First-principles data

crystal & symmetry & case & functional & result \\
\hline
RbCrS2 & R3m & under biaxial strain of -2% in the (10-10) plane & PBEsol+SOC & magnetization M 0.75 Bohr magnetons per atom \\
h-BN & P63/mmc & +0.75% uniaxial strain along [1-100] & r2SCAN+rVV10 & lowest optical phonon frequency at Γ (imaginary shown as negative) 52.67 cm^-1 \\
Ir7Rh2 & P-31m & - & HSE06 & second-order elastic constant C33 746.6 GPa; second-order elastic constant C44 217.3 GPa; Hill-averaged Poisson ratio 0.237; speed of sound (longitudinal, polycrystalline) 5.804 km s⁻¹; shear sound speed (polycrystalline) 3.409 km s⁻¹; θD^el 468.3 K \\
ZnGaPS & R3m & - & r2SCAN & mean atomic volume 20.0 A^3/atom \\